DFT results

Task: estimate the r²SCAN-D4/SMD//B3LYP-D4 result for the aqueous cleavage of the Si-N bond of Si(NH2)(OH)2-NH2 (a cluster model of silicon nitride) by F⁻ with NH4⁺ (3 further explicit waters, etchant at 1 mol/L, its parts already together, associative path) (remark: this method missed its lab check; ωB97M-V's Si-N barriers are far below those from measured etch rates).
Answer: largest free energy barrier at 25 °C measured from the reactants or any preceding minimum 35.2 kJ mol⁻¹ and log10 of the Eyring rate constant per bond (s⁻¹) at 25 °C and 1 M preassociated etchant 6.6

Task: estimate the r²SCAN+rVV10 result for a Si dangling bond (backed by two Si and one O) near the interface of Al2O3 on Si(001) (0.6 Å into the Si from interface 1, the upper (001) face of Si against Al2O3, total charge 0, reaction: Si-H + NH3 → Si-NH2 + H2) (remark: one path at one site in one model; the bonds that change differ from those named; the products have a lower arrangement; not checked against measurements).
Answer: energy of the final configuration relative to an isolated uncharged passivated centre and one NH3 molecule in vacuum 0.38 eV

Q: What does r²SCAN ΔSCF on r²SCAN+rVV10 geometries give for a C atom (bonded to 3 H and N; 1.5 Å above the adsorbate-free surface's top heavy atom; one of 2 alike) of intact adsorbed Hf(NEtMe)4 on clean In2O3(111) (bixbyite, space group Ia-3) (adsorbate coverage of 0.56 per nm²) (remark: not checked against measurements)?
A: The core-level C 1s binding-energy shift relative to C bonded to 3 H and N in gaseous Hf(NEtMe)4, a mean over 4 such atoms is 0.19 eV, the initial-state C 1s binding energy shift vs. C bonded to 3 H and N in gas-phase Hf(NEtMe)4, mean of 4 such atoms is 1.32 eV and the final-state part of the C 1s binding-energy shift vs. the mean of 4 C atoms bonded to 3 H and N in gas-phase Hf(NEtMe)4 is -1.13 eV.

Q: What does r2SCAN give for an O atom (bonded to 2 In and 1 Ga; 2.59 Å from the defect) at an O vacancy (charge +2; the missing O was bonded to 2 In and 2 Ga; nearest metals In at 2.0 Å, Ga at 2.3 Å, Ga at 2.4 Å, In at 2.5 Å and In at 3.5 Å) in amorphous In-Ga oxide (In:Ga = 1:2) (remark: not checked against measurements; a learned potential made the glass; without the cell's charged background, about 0.2 eV higher per unit of positive charge; with the core hole its sign may differ)?
A: The initial-state contribution to the O 1s binding energy shift from the average over O atoms in the defect-free film is -0.60 eV and the initial-state oxygen 1s core-electron binding energy minus that of the same atom without the defect is 0.20 eV.

Q: What does r2SCAN give for a freestanding 0.71-nm-thick (001)-oriented thin film of Os2Al3 in I4/mmm (5 atomic layers, Al termination top and bottom, bulk-truncated d12(Al–Os) = 1.26 Å)?
A: The optimized spacing between layers 1 and 2, counted from the top surface is 1.180 Å, the optimized spacing between layers 2 and 3, counted from the top surface is 1.537 Å and the optimized spacing between layers 3 and 4, counted from the top surface is 1.537 Å.

Q: What does r²SCAN ΔSCF on r²SCAN+rVV10 geometries give for a C atom (in C9H24N3O3Zr; bonded to H, N, C and O) of the adsorbed product of the step O-Zr(NEtMe)3* + O3 → O-Zr(NEtMe)2(NMeCHMe-OOOH)* (earlier: Zr(NEtMe)4 binds at O-H and loses NEtMe as HNEtMe) on α-cristobalite SiO2(101) with 4.9 Q³ silanols/nm² (adsorbate coverage of 0.61 per nm²) (remark: not checked against measurements; the product may have lower forms)?
A: The core-level C 1s binding-energy shift relative to C bonded to 2 H, N and C in gaseous Zr(NEtMe)4 is 1.23 eV, the initial-state part of the C 1s shift (relative to C bonded to 2 H, N and C in gaseous Zr(NEtMe)4) is 2.16 eV and the final-state (screening) part of the C 1s shift (relative to C bonded to 2 H, N and C in gaseous Zr(NEtMe)4) is -0.93 eV.

Task: estimate the HSE06 result for Cl at an interstitial site in amorphous In-Ga-Zn oxide (In:Ga:Zn = 2:1:1 at. ratio) (at a site where it rests at charge -1 as a chloride ion, with Cl bonded to Ga at 2.49 Å, In at 2.68 Å, In at 2.74 Å, In at 2.93 Å, Fermi level at the conduction band minimum, against ½Cl2) (remark: a learned potential made the glass; not checked against measurements; one site in one model; includes a lasting rearrangement of the glass).
Answer: ΔEf (charge -1) -0.29 eV

Q: What does HISS give for a C vacancy near the interface of SiO2 on the polar faces of 4H-SiC (model 3) (3.2 Å into the 4H-SiC from interface 2, the C face, (000-1), of 4H-SiC against SiO2, at a site bonded to 4 Si, Fermi level at the VBM of 4H-SiC, against graphite) (remark: one site in one model; includes a wider rearrangement of the stack; involves a charge that breaks a bond of the interface's own; not checked against measurements)?
A: The ΔEf, charge state 0 is 4.52 eV.

Q: What does PBEsol ΔSCF on r²SCAN+rVV10 geometries give for a C atom (in CH3Al; bonded to 3 H and Al) of reacted AlHMe2 (split into CH3Al (on F) and CH4 (with no bond to the surface)) on fluorinated m-HfO2(-111) at a coverage of 18.3 F atoms nm⁻² (adsorbate coverage of 0.76 per nm²) (remark: its lab check passed, but had no case like this; the surface is metastable, as it has a lower form; other products may be lower)?
A: The C 1s BE (vs. E_vac of the adsorbate-free surface, one-point calibration to experiment) is 290.80 eV.

Q: What does rev-vdW-DF2 give for the reaction dmap* → CH3N(CH3)CH2C(CH3)O* + H* on Al/Ni-terminated NiAl(110) precovered with 6.4 O per nm² (0.94 nm² cell, dmap: 1-dimethylamino-2-propoxide) (remark: this method missed its lab check on clean surfaces' barriers; the barrier may be too high, as the path starts above the reactants' lowest state; the surface itself rearranges; the search may have missed a lower arrangement of the layer)?
A: The activation barrier relative to the adsorbed reactant is 1.47 eV and the transition-state destabilisation relative to the clean surface, both energies referenced to the gas (positive = less stable) is -0.40 eV.

Task: estimate the HSE06 result for the V_Ga–S_As complex in zinc-blende GaAs in F-43m (charge 0, spin 1, about Cs symmetry, nucleus: As with 4 Ga at 2.45 to 2.48 Å, 4.09 Å from the atom with the most spin, mean of 2 alike) (remark: the ground state is unsure; the isotropic part lacks core polarization; in a test radical the isotropic part was over 25% off the all-electron value).
Answer: ⁷⁵As hyperfine principal component A1 (ordered by increasing magnitude) -0.26 MHz, ⁷⁵As hyperfine principal component A2 (ordered by magnitude) -0.79 MHz and ⁷⁵As principal hyperfine coupling constant of largest magnitude 26.3 MHz

Task: estimate the PBEsol result for polar o-ZrO2 co-doped on the cation sublattice with La (12.5%) and W (6.25%) (zero external stress, one Zr26La4W2O64 SQS supercell, one domain, index 1 for the long axis and 3 for the polar axis, pointing along P relative to fluorite) (remark: not checked against measurements).
Answer: piezoelectric tensor component e33 -1.83 C m⁻², piezoelectric tensor component e31 -1.86 C m⁻², piezoelectric tensor component e32 -1.35 C m⁻², piezoelectric tensor component e15 -0.20 C m⁻² and piezoelectric tensor component e24 0.69 C m⁻²

Task: estimate the r²SCAN+rVV10 result for a free-standing (101) film of 8 cation layers cut from polar orthorhombic (Pca21) Hf0.5Zr0.5O2 (polar axis c, Hf and Zr in alternate planes, with 2 H2O taken up on each face and 1 × (H⁺ taken off on the positive face and H⁺ added on the negative face) per 37 Å² cell) (remark: not checked against measurements; the bare film is only metastable; sensitive to the arrangement of H).
Answer: change in ionization potential relative to the bare film (from the bulk VBM, averaged over both surfaces) -0.51 eV

Q: What does r²SCAN+rVV10 give for the S_Te defect in Bi3SbTe6 in R-3m (ordered alloy, Wyckoff position 6c coordinated by 3 Bi atoms at 3.07 Å on average)?
A: The nearest-neighbour S–Bi distance, charge state 0 is 2.75 Å and the displacement of S from the lattice site in charge state 0 is 0.48 Å.

Task: estimate the harmonic transition-state theory on RPBE//rev-vdW-DF2 result for the reaction step RuCl4* + Al(CH3CH(CH2)CH3)3* → RuCl3* + Al(CH3CH(CH2)CH3)3Cl* on RuAl(110) with both Al and Ru in the terminating layer (remark: only an estimate, as no saddle converged; further bonds break past the saddle).
Answer: log₁₀(k1/s⁻¹), forward step, per site with θ = 1 for each adsorbed reactant, T = 200 °C -4.5, log₁₀(k1/s⁻¹), forward step, per site with θ = 1 for each adsorbed reactant, T = 300 °C -1.4, log₁₀(k1/s⁻¹), forward step, per site with θ = 1 for each adsorbed reactant, T = 400 °C 0.8 and log10 of the reverse rate coefficient in s⁻¹ per surface site at 300 °C, for unit coverages of the reacting species 6.0

Task: estimate the HSE06 result for the V_Ge–Si_Ge complex in argutite (GeO2) (charge -2, spin 1, about C1 symmetry, nucleus: O with 3 Ge at 1.86 to 1.93 Å, 2.56 Å from the atom with the most spin).
Answer: ¹⁷O principal hyperfine coupling constant (smallest in magnitude) -0.14 MHz, principal component of A(¹⁷O) with the second-largest magnitude -0.56 MHz, ¹⁷O principal hyperfine coupling constant (largest in magnitude) -6.98 MHz and core contribution to the ¹⁷O Fermi contact term 1.69 MHz